Computed values

reaction Ru(CH2CHCHCH2)(PhEt)* → Ru(CH2CHCHCH2)* + PhEt* on Ru(10-11), PhEt: ethylbenzene by optB88-vdW//rev-vdW-DF2 (remark: the same calculation in rev-vdW-DF2 missed its lab check; the barrier may be too low, as DFT didn't follow the whole path; the barrier may be far too high, as the path may not begin at the reactant's lowest pose) -> activation energy from the adsorbed reactant 0.46 eV, transition-state energy relative to the gas-phase reactant -4.39 eV
the reaction MoO(CH3)Cl* → MoOCl* + CH3* on Mo(110) by optB88-vdW//rev-vdW-DF2 (remark: the same calculation in rev-vdW-DF2 missed its lab check; an earlier saddle may be higher) -> activation energy from the adsorbed reactant 0.04 eV